Simulation summary

With rVV10, we obtain for monoclinic TiSnS2Se2 in #12 a lowest optical phonon at the zone centre (negative if imaginary) of -41.25 cm⁻¹.